Task: estimate the rigid-ion Morse (force field) result for cubic BaZrO3 (Pm-3m) (at 12 GPa).
Answer: frequency of the lowest Γ-point optical mode (negative values denote imaginary frequencies) 149.0 cm^-1